Simulation summary

| crystal | symmetry | functional | shear modulus [GPa] | tensile modulus [GPa] |
|---|---|---|---|---|
| V12O29 | C2/m | r²SCAN | 43 | 110 |
| Mg2TaN3 | Cmc21 | r2SCAN+rVV10 | 55 | 145 |